amorphous SiO2 with a methylated surface, used as a model of SiOCH, having 2.8 Si-CH3 and 1.4 OH per square nanometer, bis(1-dimethylamino-2-propoxo)copper adsorbed on a full inhibitor layer of (dimethylamino)trimethylsilane (bound by SiMe3(NMe2) + H* → SiC3H9* + C2H7N; 0.7 per nm²), 1.45 nm² cell by transition-state theory on optB88-vdW//r2SCAN+rVV10 (remark: not checked against measurements; one patch of a glass that a learned potential made; the slab may have a lower form; with estimated vibrations) => Arrhenius activation energy for molecular desorption (250 °C) 1.09 eV, lg(k_des/s⁻¹), molecular desorption, T = 150 °C 6.0, lg(k_des/s⁻¹), molecular desorption, T = 250 °C 8.5, lg(k_des/s⁻¹), molecular desorption, T = 350 °C 10.2
amorphous HfO2 with 6.7 OH per nm², reaction HfCl4 → HfCl3* + Cl* at a full inhibitor layer of dichlorodimethylsilane (bound by SiMe2Cl2 + H* → SiC2H6Cl* + HCl; 3.3 per nm²), less one molecule per cell,, 1.19 nm² cell, gas at 10 Pa by transition-state theory on optB88-vdW//r2SCAN+rVV10 (remark: not checked against measurements; an unconfirmed saddle; one patch of a glass that a learned potential made; the product can fall back, so it assumes a further step that takes 1 s; with estimated vibrations) => lg(r_net / s⁻¹) per site, competing pathways excluded, T = 150 °C -4.8, lg(r_net / s⁻¹) per site, competing pathways excluded, T = 250 °C -6.3, lg(r_net / s⁻¹) per site, competing pathways excluded, T = 350 °C -7.4